First-principles data

With N12, we obtain for a (001) film of ScVSb (~13 Å thick, indexed on the ordered crystal's axes) a work function Φ of 3.43 eV.

With r²SCAN, we obtain for a neutral vacancy on the Be sublattice (site 2 of 2) in Be2ZnTe3 (Cc, No. 9) (supercell of 36 atoms) a mean radial shift ⟨Δr⟩ of the defect's first neighbours (negative if inward) of -0.001 Å and a maximum change in position of a host atom of 0.059 Å.

Calculations on a Hf substitutional on Zr in ZrPd3Ge2 (Pmc21, No. 26) (1 out of 4) with HSE yield a D(E) averaged from about 0.4 eV below to about 0.4 eV above EF of 0.391 states/eV per atom.

Calculations on a neutral Ti-on-Mo antisite (site 2 of 3) in TiMo3Te8 (Pmm2, No. 25) (supercell of 24 atoms) with r2SCAN+rVV10 yield a mean radial shift ⟨Δr⟩ of the defect's first neighbours (negative if inward) of 0.007 Å and a maximum change in position of a host atom of 0.046 Å.

With GGA-PBEsol, we obtain for Mg3PdAu5Zn3 (Imm2, No. 44) a volume of 15.9 Å³ per atom.

Calculations on the (001) surface of GdS2 (P21/c) (3.9 Å film) with HISS yield an IP of 7.16 eV.

With r²SCAN, we obtain for a neutral Mo vacancy (site 2 of 3) in WMo3N2 (P-4m2) (24-atom cell) a D(E) averaged from about 0.4 eV below to about 0.4 eV above EF of 0.513 states/eV per atom.

With r2SCAN+D3(BJ)-ATM, we obtain for a Zn substitutional on Tl (site 1 of 2) in RbTlBr3 (R-3, No. 148) (1 out of 6) a ΔE_sub of -0.06 eV.

With GGA-PBEsol, we obtain for a (100)-oriented CaPtZnAl2 surface (I4mm, No. 107) (12.4-Å-thick slab) a surface energy σ of 1.27 J/m².

Calculations on Co3Pt4Ni2 (C2/m, No. 12) with r²SCAN yield a volume of 13.0 Å³ per atom.

With r2SCAN+rVV10, we obtain for a (001)-oriented Ag2Zn8Ga surface (C2/m, No. 12) (6.3-Å-thick slab) a surface energy σ of 1.23 J/m².

Calculations on Mg5Ag4Cu (P4/mmm, No. 123) with HSE yield a calculated energy gap of 0.00 eV.

With r²SCAN, we obtain for Ba3MgO (Pm-3m, No. 221) a D(E) averaged from about 0.4 eV below to about 0.4 eV above EF of 0.872 states/eV per atom, an isotropic shear modulus μ (Hill approximation) of 12.09 GPa, an isotropic Young's modulus in the Voigt–Reuss–Hill (VRH) scheme of 31.77 GPa, an elastic stiffness constant C11 of 35.72 GPa, an elastic stiffness constant C12 of 24.77 GPa and an elastic stiffness constant C44 of 20.40 GPa.

With PBEsol+DMFT, we obtain for Ag2V2TiS6 (C2/m, No. 12) a largest lasting magnetic moment of any d shell in the paramagnetic regime of 1.037 μB, a max. d-shell μ_inst of 2.013 μB and a quasiparticle mass renormalisation of 2.298.

Calculations on Ba2LaTaO6 (C2/m, No. 12) with r²SCAN yield a calculated largest Eg near the Fermi energy of 4.155 eV and a calculated energy separation between the highest filled and lowest empty states of 4.155 eV.

Calculations on BaPbHfNbO6 (F-43m, No. 216) with r²SCAN yield an E_f of -2.96 eV atom⁻¹.